| formula | case | method | remark | standard Gibbs energy change at 25 °C [kJ/mol] |
|---|---|---|---|---|
| aqueous conversion of [B(C4H4O6)(OH)] (trigonal planar, singlet, ligand bound by 2 alcohol O, protonated at carboxyl O ×2) to [B(C4H4O6)(OH)(H2O)] (tetrahedral, singlet, ligand bound by 1 alcohol O and 1 carboxyl O, protonated at alcohol O and carboxyl O) | balanced by liquid water; ligand, in any protonation state: L-tartrate | r2SCAN-D4/SMD//B3LYP-D4 with no outer waters | not checked against measurements | 3.7 |